DFT results

Q: What does r2SCAN+rVV10 give for the reaction CoCp(CO)2 → Co(C5H5)(CO)* + CO* (CoCp(CO)2 = dicarbonyl(cyclopentadienyl)cobalt) at a full inhibitor layer of bis(dimethylamino)dimethylsilane (bound by SiMe2(NMe2)2 → SiC6H17N2* + ½ H2; 1.9 per nm²) on bare (0001) face of ruthenium (1.57 nm² cell) (remark: the inhibitors move aside, over an unknown barrier)?
A: The Bader net atomic charge of the reacting Ru at the saddle point is 0.23 e, the Bader net atomic charge of the reacting Co at the saddle point is 0.57 e and the Bader net atomic charge of the reacting C at the saddle point is 0.58 e.